{"formula": "Mg substituting for Hf in a stack of amorphous HfO2 sandwiched between TiN(001) electrodes, with 5.2 nm⁻² of excess O", "case": "3.1 Å from the electrode's outer plane at interface 1, in the amorphous HfO2, at a site bonded to 1 N + 7 O, 8.6×10¹³ per cm²", "xc": "LAK", "remark": "one site in one model", "Bader electron transfer from the defect to the electrode": -0.73, "net atomic charge of Mg from Bader analysis [e]": 1.76}